Al_Sc substitution at the Σ5 (210)[001] STGB in Cu3Au-type Al3Sc, segregant areal density 2.68 nm^-2 by LAK + Landauer transport (remark: the same calculation in r2SCAN missed its lab check on pure metals' clean boundaries; may not be converged) → specific resistance added to the clean boundary's 0.5 fΩ m², specific resistance 2.06 fΩ m², mean electron reflection probability 54.2 %, Landauer conductance per area 0.2629 ×10¹⁵ S/m²
C solute at the bcc Mo Σ3 (110) twist boundary, interstitial segregant, 4.75 atoms/nm² of boundary by r2SCAN + Landauer transport (remark: this method missed its lab check on pure metals' clean boundaries; may not be converged) → specific resistance added to the clean boundary's 0.136 fΩ m², specific resistance 0.896 fΩ m², mean electron reflection probability 50.9 %, Landauer conductance per area 0.5682 ×10¹⁵ S/m²
Σ3 (111) symmetric tilt grain boundary about the [1-10] axis in CsCl-type NiAl, with P substituting for Al, segregant areal density 3.52 nm^-2 by r2SCAN + Landauer transport (remark: this method missed its lab check on pure metals' clean boundaries; may not be converged) → specific resistance added to the clean boundary's 0.224 fΩ m², specific resistance 0.923 fΩ m², mean electron reflection probability 49.9 %, Landauer conductance per area 0.5411 ×10¹⁵ S/m²
W substituting for Ti at the (011) twin boundary in C54 TiSi2, 3.53 solute atoms per nm², with a the shortest axis and c the longest by LAK + Landauer transport (remark: the same calculation in r2SCAN missed its lab check on pure metals' clean boundaries; the solute hardly binds there; the solute's site lies off the boundary plane; may not be converged) → specific resistance added to the clean boundary's 0.579 fΩ m², specific resistance 1.39 fΩ m², mean electron reflection probability 46.1 %, Landauer conductance per area 0.3313 ×10¹⁵ S/m²
B-containing (011) twin boundary of NiSi (structure type MnP, B in interstitial positions), segregant areal density 3.01 nm^-2 by r2SCAN + Landauer transport (remark: this method missed its lab check on pure metals' clean boundaries; may not be converged) → specific resistance added to the clean boundary's 0.54 fΩ m², specific resistance 2.38 fΩ m², mean electron reflection probability 57.3 %, Landauer conductance per area 0.2407 ×10¹⁵ S/m²
Si-doped Σ5 (210)[001] symmetric tilt grain boundary in fcc Rh, on Rh sites, solute coverage 1.24 atoms/nm² by LAK + Landauer transport (remark: the same calculation in r2SCAN missed its lab check on pure metals' clean boundaries; may not be converged) → specific resistance added to the clean boundary's 0.082 fΩ m², specific resistance 0.383 fΩ m², mean electron reflection probability 47.6 %, Landauer conductance per area 1.242 ×10¹⁵ S/m²
Cu_Al substitution at the (101)[010] STGB in θ-CuAl2, segregant areal density 4.34 nm^-2 by r2SCAN + Landauer transport (remark: this method missed its lab check on pure metals' clean boundaries; a lower structure of the clean boundary exists; may not be converged) → specific resistance added to the clean boundary's -0.066 fΩ m², specific resistance 0.602 fΩ m², mean electron reflection probability 37.0 %, Landauer conductance per area 0.6151 ×10¹⁵ S/m²
Al at the Σ9 (114)[1-10] symmetric tilt grain boundary in fcc Cu, on Cu sites, solute coverage 3.69 atoms/nm² by r2SCAN + Landauer transport (remark: this method missed its lab check on pure metals' clean boundaries; a lower structure may exist; may not be converged) → specific resistance added to the clean boundary's 0.074 fΩ m², specific resistance 0.192 fΩ m², mean electron reflection probability 17.8 %, Landauer conductance per area 0.9307 ×10¹⁵ S/m²